DFT results

A Ga atom (bonded to 4 O; 3.28 Å from the defect) at an O vacancy (charge +2; the missing O was bonded to 2 In and 1 Ga; nearest metals In at 2.1 Å, In at 2.3 Å, Ga at 2.7 Å, Ga at 3.3 Å and Ga at 3.9 Å) in InGaZnO4 (amorphous, low density, 4.75 g/cm³) was studied in r2SCAN (remark: such values missed their lab check; a learned potential made the glass), where its nuclear quadrupole coupling constant C_Q of ⁷¹Ga equals 10.6 MHz and its asymmetry parameter of the nuclear quadrupole interaction equals 0.56.